{"compound": "(101) surface of α-cristobalite SiO2 with 4.9 Q³ silanols/nm²", "system": "band of the O-H stretch of hydrogen-bonded OH bonded to Si (one mode per cell) at the reacting site after the step O-H* + Hf(NEt2)4 → O-Hf(NEt2)3* + HNEt2, 1.6 nm² cell", "method": "DFT-PBEsol", "remark": "not checked against measurements; the product may have lower forms", "infrared intensity (per cell, field normal to the surface) [km/mol]": 830}